DFT results

formula; symmetry; system; functional; remark; smallest vertical energy difference, up to 5 eV, between the electron band and the next band near the conduction band edge in HSE06 [eV]
In₃TaO₇ (indium tantalum oxide); P1̄; -; hybrid DFT (HSE06); -; 2.00
CuPt-ordered In₀.₅Ga₀.₅P; R3m; carriers: electrons; hybrid DFT (HSE06); -; 0.98
Ba₄Nb₂O₉ (barium niobium oxide); P6₃/m; -; hybrid DFT (HSE06); -; 0.01
pyrochlore Pr₂Zr₂O₇; -; -; hybrid DFT (HSE06); without spin-orbit coupling; 0.87
ZnV₂O₆ (zinc vanadium oxide); C2/m; -; hybrid DFT (HSE06); -; 0.07
ordered Cd₀.₂Zn₀.₈O; I4̄m2; -; hybrid DFT (HSE06); -; 2.02
In₆MoO₁₂ (indium molybdenum oxide); R3̄; -; hybrid DFT (HSE06); -; 0.07
Mg3WN4; Pmn21; -; hybrid DFT (HSE06); -; 0.10
RaSrTi₂O₆ (radium strontium titanium oxide); P4/mmm; -; hybrid DFT (HSE06); -; 0.00
InGa₂N₃ (indium gallium nitride); Cmc2₁; -; hybrid DFT (HSE06); -; 2.66
ZnGa₃ON₃; P1; -; hybrid DFT (HSE06); -; 1.89
scheelite HfGeO₄; -; -; hybrid DFT (HSE06); -; 0.67